Calculated properties

compound & symmetry & system & functional & remark & result \\
\hline
monoclinic Na₃Au₃H₄F₂ & Cm & - & HSE & - & computed Eg^dir 3.122 eV \\
orthorhombic NbMo₂Si₆ (niobium molybdenum silicide) & C222 & (001)-plane biaxial strain: -2% & r²SCAN & without LO-TO splitting & top zone-centre optical mode 426 1/cm \\